orthorhombic ScCoB2 (Cmcm), spin-orbit: if heavy
functional: DFT (r2SCAN)
Allen–Dynes logarithmic average frequency: 36.6 meV
λ⟨ω²⟩ (r2SCAN, with any SOC correction): 657 meV²

Ti2SiC (P63/mmc)
functional: DFT (r2SCAN)
Allen–Dynes logarithmic average frequency: 27.4 meV
clean-limit London penetration depth (r2SCAN): 49 nm
clean-limit coherence length (r2SCAN): 2085 nm
λep⟨(ħω)²⟩ with the r²SCAN functional: 512 meV²

hexagonal MgMo2N3 (P63/mmc)
functional: DFT (r2SCAN)
Allen–Dynes logarithmic average frequency: 37.3 meV
clean-limit London penetration depth (r2SCAN): 70 nm
clean-limit coherence length (r2SCAN): 56 nm
relative spread of the superconducting gap Δk across the Fermi surface in r2SCAN: 22 %
λep⟨(ħω)²⟩ with the r²SCAN functional: 1167 meV²

Ni2Be6Si (I41/amd)
functional: DFT (r2SCAN)
Allen–Dynes logarithmic average frequency: 39.9 meV
λep⟨(ħω)²⟩ with the r²SCAN functional: 399 meV²